formula & space group & case & theory & vacuum work function [eV] \\
\hline
(210)-oriented MnFe surface & Pnma & spin-restricted & PBEsol & 5.1 \\
Al2W3N6 & Cmcm & (001) surface & r2SCAN & 4.1 \\
CoCuBe & P4/mmm & (101) surface & PBEsol & 4.4 \\
Mn5PdPt4 & C2/m & (30-1) surface & r2SCAN & 4.4 \\
(211)-oriented L21 Pd$_{2}$MnIn surface & - & - & r2SCAN & 4.3 \\
(111)-oriented MnPd$_{4}$Ag surface & P4/mmm & - & r2SCAN & 4.5 \\
CrNb2Se4 & C2/m & (20-1) surface & r2SCAN+rVV10 & 4.7 \\
RuGe2 & C2/m & (110) surface & r2SCAN & 4.7 \\
(20$\bar{1}$)-oriented FeV$_{2}$S$_{4}$ surface & C2/m & - & r2SCAN & 5.1 \\
(061)-oriented SmCoSi$_{2}$ surface & Cmcm & spin-restricted & r2SCAN & 3.9 \\
(110)-oriented LiTiPtAl surface & F$\bar{4}$3m & - & r2SCAN & 3.5 \\
(01$\bar{1}$2)-oriented KBa$_{2}$RuNb$_{2}$O$_{9}$ surface & P$\bar{3}$m1 & - & r2SCAN & 3.6 \\